Calculated properties

| Formula | Symmetry | System | Functional | Remark | E_f [eV per atom] |
|---|---|---|---|---|---|
| MgFe2TaO6 | R3 | - | r2SCAN meta-GGA | not the ground state | -2.39 |
| CO2 | R-3c | - | r2SCAN meta-GGA | doubtful: it includes the strain energy of another functional's geometry | -1.39 |
| Ag7Cu | Pmmm | - | DFT (PBEsol) | - | 0.04 |
| WTaCo3Ir | R3m, rhombohedral | - | r2SCAN meta-GGA | - | -0.01 |
| MgLa2Cu3Al4 | P-4m2, tetragonal | - | PET-OMAD-S (machine-learned potential) | doubtful: it relaxed to a cell whose proportions differ from the given one's by over 8% | -0.30 |
| ScCr4C4 | I4/m, tetragonal | - | SevenNet-0 (machine-learned potential) | - | -0.34 |
| Pt6Mn5Cu | C2/m, monoclinic | - | HSE06 hybrid DFT | not the ground state; doubtful: it includes the strain energy of another functional's geometry | -0.53 |
| K5CuAs2 | R-3m, rhombohedral | - | r2SCAN meta-GGA | - | -0.46 |
| Pt4GeS4Se | R3m, rhombohedral | - | PET-OMat-S (machine-learned potential) | - | 0.02 |
| SbGaO2Se | P4mm, tetragonal | - | r2SCAN meta-GGA | - | -1.23 |
| V5C4N | R-3m, rhombohedral | - | HSE06 hybrid DFT | - | -0.65 |
| ordered RuAl1.5Ga0.5 | C2, monoclinic | - | AM05 | - | -0.62 |
| Rb3TaTe4 | I-43m, cubic | - | rSCAN | doubtful: it includes the strain energy of another functional's geometry | -0.95 |
| Ag4MoTe4 | I-42m, tetragonal | - | DFT (PBEsol) | - | 0.13 |
| Ta7VC4 | Pm | - | SCAN | doubtful: it includes the strain energy of another functional's geometry | -0.60 |
| PtV2Se6 | C2/m, monoclinic | FM | r2SCAN+D3(BJ) | - | -0.68 |
| CuGeP2 | I-42d, tetragonal | - | DFT (PBEsol) | - | -0.05 |
| ordered AgBTe0.25S0.25Se1.5 | P1, triclinic | - | BEEF-vdW | - | -0.04 |
| Ta2PdNiSi4 | Pm, monoclinic | - | optB88-vdW | doubtful: it includes the strain energy of another functional's geometry | -0.24 |
| SrB2O4 | Cccm | - | SCAN | doubtful: it includes the strain energy of another functional's geometry | -2.89 |
| Ti2RuCoSb2 | R3m, rhombohedral | - | HSE06 hybrid DFT | doubtful: it includes the strain energy of another functional's geometry | -0.59 |
| In2Ga2BSb5 | R3m, rhombohedral | - | DFT (PBEsol) | - | 0.15 |
| ordered LiMg0.5Zn0.5F3 | P4/mmm, tetragonal | - | r2SCAN+D4 | doubtful: it includes the strain energy of another functional's geometry | -3.00 |
| C7F9N | Fdd2, orthorhombic | - | r2SCAN+D4 | - | -1.16 |